Simulation summary

Task: estimate the HSEsol result for V(Ba)^{×} in tetragonal perovskite barium metatitanate (cell size N_atoms = 30).
Answer: theoretical widest gap near the Fermi level 2.565 eV, theoretical gap between filled and empty levels 0.000 eV and largest spin moment on one atom 0.399 μB
Measurements on undoped BaTiO3 (P4mm) find a band gap of 3.15 eV.

Task: estimate the PBE result for Sb(Sn) (next to 2 Ge and 2 Sn) in monoclinic ordered Sn0.3Ge0.7 (space group No. 8) (dopant: Sb, 11.1%).
Answer: density of states within about 0.4 eV of the Fermi level 0.126 states/eV per atom

Task: estimate the PBE+D3(BJ) result for a two-dimensional crystal of monoclinic VSnS3Se (space group No. 11) (2-layer).
Answer: work function 5.60 eV

Q: What does PBEsol give for a (100)-oriented tetragonal CeFeCoGe2 surface (space group No. 119) (d_slab = 8.0 Å) (remark: doubtful)?
A: The work function is 3.87 eV.

Q: What does PET-OMAD-S+D3(BJ) (machine-learned potential) give for monoclinic ordered Sb2Se1.5Te1.5 (space group No. 12)?
A: The volume is 27.2 Å³/atom.

Task: estimate the PBEsol result for the (001) surface of Cd (space group I4/mmm) (10.1 Å film) (remark: doubtful).
Answer: density of states within about 0.2 eV of the Fermi level 0.490 states/eV per atom

Task: estimate the PET-MAD-S 1.6 (machine-learned potential) result for monoclinic YScGaAl3N6 (space group No. 5).
Answer: volume 10.0 Å³/atom

Task: estimate the LDA result for Bi(Te) (next to 3 Ti) in hexagonal WTiTe4 (space group No. 187) (dopant: Bi, 6.25%) (remark: doubtful: the average over energy may be far from the value at the Fermi level itself, and can even change the other way).
Answer: density of states within about 0.4 eV of the Fermi level 0.500 states/eV per atom

Q: What does PBEsol give for a (010)-oriented orthorhombic TaNb2WO8 surface (space group No. 35) (d_slab = 7.0 Å)?
A: The surface energy is 1.16 J/m2.

Q: What does PBE+D3(BJ) give for trigonal ordered In0.25Ga0.75Se (space group No. 156)?
A: The theoretical widest gap near the Fermi level is 0.660 eV and the theoretical gap between filled and empty levels is 0.660 eV.

Task: estimate the r2SCAN result for Ta substituting for Ti (site 3 of 3) in VTi3Si4 (space group Pmmm) (1 in 12).
Answer: density of states within about 0.4 eV of the Fermi level 0.573 states/eV per atom

Task: estimate the MACE-MPA-0 (machine-learned potential) result for the (111) surface plane of vacancy-ordered double perovskite cesium hexabromostannate(IV) (space group No. 225) (d_slab = 12.5 Å).
Answer: surface energy 0.05 J/m2